compound	space group	functional	result
Li4RhPdCd2	P-4m2	r2SCAN meta-GGA	nearest neighbours (Li–Cd) 2.70 Å; nearest neighbours (Rh–Cd) 2.70 Å; nearest neighbours (Li–Li) 2.72 Å; nearest neighbours (Li–Pd) 2.74 Å
monoclinic LaRhPdSn₂	P2₁/m	r2SCAN meta-GGA	electrons per atom (filled shells, Pd 4d) 9.3; band centre from the Fermi level (filled shells, Pd 4d) -3.24 eV; electrons per atom (filled shells, Sn 5s) 1.3; band centre from the Fermi level (filled shells, Sn 5s) -7.74 eV; electrons per atom (filled shells, Sn 5p) 2.6; band centre from the Fermi level (filled shells, Sn 5p) -2.85 eV
orthorhombic MgFe₅Rh₆	Immm	r2SCAN meta-GGA	magnetisation 1.61 T; spin polarisation at Fermi level -72 %
monoclinic Rh₅CuIn₆	P2/m	r2SCAN meta-GGA	bulk modulus 156 GPa
rhombohedral BaSr₂Zn₉	R-3m	r2SCAN meta-GGA	resistivity times mean free path along worst axis 21.6 ×10⁻¹⁶ Ω m²
trigonal K₂Ca₂Si₂O₇	P-31m	r2SCAN meta-GGA	hole mass (in the ab plane) 8.1 m_e; hole mass (along c) 2.5 m_e
rhombohedral ZnGaSn₂	R3m	r2SCAN meta-GGA	energy of formation 0.15 eV per atom
rhombohedral Mg₂CuZn₃	R-3m	r2SCAN meta-GGA	resistivity times mean free path along worst axis 13.2 ×10⁻¹⁶ Ω m²